DFT results

LAK on r2SCAN geometries run on a-InGaZnO4 (low density, 5.53 g/cc), Ga atom (bonded to 4 O; 3.74 Å from the defect) at an O vacancy holding one H (charge +1; as H on metal; the missing O was bonded to 1 Ga and 2 Zn; nearest metals Ga at 1.7 Å, Zn at 2.0 Å, Ga at 3.0 Å, Zn at 3.1 Å and Ga at 3.7 Å) (remark: such values missed their lab check; a learned potential made the glass; the sign means little, as η is near 1) finished: quadrupole coupling C_Q of ⁷¹Ga = -12.5 MHz